Q: What does PBEsol give for ruthenium at the aluminum position (Ru_Al) in tetragonal Al2Cu (space group I4/mcm) (remark: not checked against measurements)?
A: The formation energy relative to that of Ru's most stable site (extreme Cu-rich limit, where a native defect costs no energy) is 0.46 eV, the formation energy relative to that of Ru's most stable site (extreme Al-rich limit, where a native defect costs no energy) is 1.79 eV and the formation energy relative to that of Ru's most stable site (chemical potentials midway between their two extremes) is 1.12 eV.

Q: What does r2SCAN give for ruthenium at the aluminum position (Ru_Al) in trigonal Al3Ni2 (space group P-3m1) (Al site with multiplicity 1 and Wyckoff letter a) (remark: not checked against measurements; it's magnetic in only some functionals)?
A: The formation energy relative to that of Ru's most stable site (extreme Ni-rich limit, where a native defect costs no energy) is 3.21 eV, the formation energy relative to that of Ru's most stable site (extreme Al-rich limit, where a native defect costs no energy) is 3.99 eV and the formation energy relative to that of Ru's most stable site (chemical potentials midway between their two extremes) is 3.54 eV.

Q: What does r2SCAN give for ruthenium at the zirconium position (Ru_Zr) in tetragonal Al3Zr (space group I4/mmm) (D0₂₃ structure) (remark: not checked against measurements)?
A: The formation energy relative to that of Ru's most stable site (extreme Al-rich limit, where a native defect costs no energy) is 0.00 eV, the formation energy relative to that of Ru's most stable site (extreme Zr-rich limit, where a native defect costs no energy) is 2.02 eV and the formation energy relative to that of Ru's most stable site (chemical potentials midway between their two extremes) is 0.15 eV.